## NaLi2GdBi2 (space group P-3m1, #164)
r2SCAN meta-GGA results
basal-plane hole effective mass: 1.1 m0
mh* (∥ c): 0.12 m0

## BeS (beryllium sulfide) (space group P4_2/mnm, #136)
r2SCAN meta-GGA results
basal-plane hole effective mass: 0.59 m0
mh* (∥ c): 1.5 m0

## LiAg2IBr6 (space group P1, #1)
r2SCAN+rVV10 results
hole effective mass along a direction 4° from [1−11]: 0.58 m0
hole effective mass along a direction 6° from [110]: 2.2 m0
hole effective mass along a direction 13° from [1−1−1]: 9.8 m0

## C5H3BrOS (space group P2_1/c, #14)
r2SCAN+rVV10 results
b-axis hole effective mass: 2.3 m0
hole effective mass along [100]: 2.9 m0
mh* (∥ c): 43 m0